crystal; symmetry; case; theory; remark; result
AlCu2GaS4; #82; Hg_{Al} defect, substituted fraction x = 1/4; PBE+D3(BJ); doubtful; "net μ_spin per cell 0.305 μ_B; highest spin magnetic moment among all atomic sites 0.043 μ_B"
As3GaIn2; #156; Si_{Ga} defect (site 1 of 2), substituted fraction x = 1/6; PBE; doubtful; "net μ_spin per cell 0.333 μ_B; highest spin magnetic moment among all atomic sites 0.027 μ_B"
ordered Ga0.5Al1.5O3; #146; Zn_{Al} defect (site 1 of 3), substituted fraction x = 1/12; PBEsol; -; "net μ_spin per cell 0.999 μ_B; highest spin magnetic moment among all atomic sites 0.122 μ_B"
silica; #1; Ag_{Si} defect (site 4 of 4), substituted fraction x = 1/8; MS2; -; "net μ_spin per cell 1 μ_B; highest spin magnetic moment among all atomic sites 0.267 μ_B"
C2HfSi; #160; Ta_{Hf} defect, substituted fraction x = 1/7; PBEsol; -; "net μ_spin per cell 0.915 μ_B; highest spin magnetic moment among all atomic sites 0.086 μ_B"
HfO8Si2Zr; #119; neutral H_{i} defect, 36-atom simulation cell; PBE; doubtful; net μ_spin per cell 0.183 μ_B
AlGa2In2P5; #8; Ru_{Ga} defect (site 1 of 2), substituted fraction x = 1/6; LDA; doubtful: the moment doesn't fit the electron count, so bands are partly filled on this k-mesh; "net μ_spin per cell 0.887 μ_B; highest spin magnetic moment among all atomic sites 0.353 μ_B"
In3GaAs4; R3m; Fe substituting for Ga, 1 in 4; PBE; doubtful: the moment doesn't fit the electron count, so bands are partly filled on this k-mesh; "net μ_spin per cell 4.551 μ_B; highest spin magnetic moment among all atomic sites 3.314 μ_B"